Simulation summary

Sn2CSiO8 in C2, +2% biaxial strain in the (100) plane | PBEsol+D3(BJ) | computed smallest direct gap 2.421 eV
HfSSe in P3m1, #156, uniaxial [0001] strain of -4.5%, laterally clamped | PBE+D3(BJ) | energy relative to the unstrained cell 8.649 meV/atom | uniaxial stress, positive in tension -2.906 GPa
Li$_{2}$H$_{2}$SbCl in Pm, #6 | GGA-PBEsol | computed smallest direct gap 0.572 eV
Ti$_{2}$PbSrO$_{6}$ in I-42m, #121, using the SrPbSn$_{2}$O$_{6}$ cell parameters | GGA-PBE | computed smallest direct gap 1.608 eV
In$_{2}$Cs$_{2}$Br$_{3}$F$_{3}$ in R3m, #160 | GGA-PBEsol | mean electron mass 0.60 m_e
Al$_{3}$As$_{2}$Sb in I-4m2, #119, -1% (001) biaxial strain | GGA-PBE (remark: doubtful) | mean electronic relative permittivity 10.65 | long-wavelength refractive index (mean over directions) 3.263
HfZrN2 in P-6m2 | PET-OMat-S (machine-learned potential) | bulk modulus 237 GPa
Ba$_{2}$PCl in R-3m, #166, +3% (10-10) biaxial strain | revTPSS | computed smallest direct gap 1.146 eV
SnGe$_{9}$ in Imm2, #44, ε_[001] = -0.8%, uniaxial | GFN1-xTB (tight binding) | volume 25 Å³/atom
CdCoSb$_{2}$S$_{2}$ in Pm, #6 | GGA-PBEsol | energy of formation -0.2 eV/atom
Pb3C2Ge in Imm2 | PET-OMat-S (machine-learned potential) | volume 23 Å³/atom
Mg$_{6}$TeSO$_{12}$ in R-3, #148 | SevenNet-l3i5 (machine-learned potential) | lowest optical phonon at the zone centre (negative if imaginary) 95.06 cm⁻¹